Compound	Space group	System	Functional	Average volume per atom [Å^3/atom]
Cd6LaY	P4/mmm, #123	superlattice with a 1 + 1 repeat	HSE	24.2